First-principles data

1. amorphous phase of Ge2As3Se5: HSE06 on r²SCAN+rVV10 cells (remark: a learned potential made the glass) theoretical bandgap including band-tail states 1.78 eV